{"compound": "YCoZn", "space_group": "Pnma", "method": "r²SCAN", "calculated VBM–CBM gap [eV]": 0.00}
{"compound": "Y8CoCu2", "space_group": "C2/m", "method": "r²SCAN", "calculated VBM–CBM gap [eV]": 0.00}